Within PBEsol+SOC, C7H7Cl2CuN7 (P-1, triclinic) (at 1.5 gigapascals) is found to have a net magnetic moment of 0.0 μB per atom.

Within DFT (PBEsol), MnPb2 (I4/mcm, tetragonal) (remark: not the ground state) is found to have a net magnetic moment of 1.1 μB per atom.

Ni3Co (P63/mmc, hexagonal) (+2.4% (0001) biaxial strain, out-of-plane dimension fixed) was studied in DFT (PBEsol), where its net magnetic moment equals 0.9 μB per atom. As measured, unstrained Ni3Co (Fm-3m) has a saturation moment per atom of 0.9 μB (extrapolated to 0 K and infinite field, magnetic induction).

Within DFT (LDA), VFeIrNi (Pmmm) (-1% biaxial strain in the (001) plane) (remark: doubtful) is found to have a net magnetic moment of 0.4 μB per atom.

Within DFT (PBEsol), AlNiO3 (R3c, rhombohedral) (fixed TiNiO3 cell) is found to have a net magnetic moment of 0.2 μB per atom.

Mo2IrCo5 (Amm2) was studied in DFT (r2SCAN), where its net magnetic moment equals 0.5 μB per atom.

Within DFT (r2SCAN), TaCoPt2Al4 (P4/mmm, tetragonal) is found to have a net magnetic moment of 0.2 μB per atom.

Within r2SCAN+rVV10, FeRh2Ga (P4/mmm, tetragonal) is found to have a net magnetic moment of 1.1 μB per atom.